DFT results

- Tl(0001) on Si-ended Mo3Si(110) (A15 structure): r2SCAN+rVV10 work of separation 1.38 J/m², work of adhesion (at most twice the metal's surface energy) 0.94 J/m², contact angle 0 degrees, spacing 2.30 Å
- VIr$_{3}$/ZnO(10$\bar{1}$0): r2SCAN with HSE06 band edges (remark: this method failed its lab check) electron barrier -0.09 eV, hole barrier 2.59 eV
- Ca3Au on SiGe(001): r2SCAN with HSE06 band edges (remark: this method failed its lab check) electron barrier 0.24 eV, hole barrier 0.80 eV
- crystalline Au$_{3}$V on amorphous ZrO$_{2}$: r²SCAN (remark: a learned potential made the glass; this method failed its lab check) effective work function 4.408 eV
- P21/c ZrO2(111) on R-3m LaCuO2(01-12): r2SCAN+rVV10 with HSE06 band edges valence offset (film less substrate) -1.19 eV, conduction offset (film less substrate) 0.19 eV
- cubic ScPdSb(110) on top of orthorhombic Zn$_{2}$SnO$_{4}$(100) [spinel (110)]: r2SCAN+rVV10 work of separation 2.12 J/m², shortest distance across 1.96 Å, interface dipole -1.03 eV
- Ibam Ba2ZnSb2(011) on R-3m CaGa2As2(11-20): r2SCAN+rVV10 work of separation 0.97 J/m², shortest distance across 2.61 Å, interface dipole 0.00 eV
- ScNi on c-BN(110): r2SCAN with HSE06 band edges (remark: this method failed its lab check) electron barrier 3.04 eV, hole barrier 2.75 eV
- fcc Rh(111) on top of orthorhombic BaZnOS(010): r2SCAN+rVV10 shortest distance across 2.29 Å, interface dipole 1.40 eV
- hexagonal Cr$_{2}$AlC(10$\bar{1}$0) on top of rhombohedral BaTiO$_{3}$(11$\bar{2}$0): r2SCAN+rVV10 (remark: this method failed a lab check: work of separation) work of separation 1.08 J/m²
- W(110) coating on fluorite-structured BaF$_{2}$(111): r2SCAN+rVV10 with HSE06 band edges electron barrier 3.53 eV
- amorphous Hf0.9Dy0.1O1.95 on 4H-SiC: r²SCAN (remark: a learned potential made the glass) insulator density 8.918 g/cm³, insulator's optical permittivity 4.098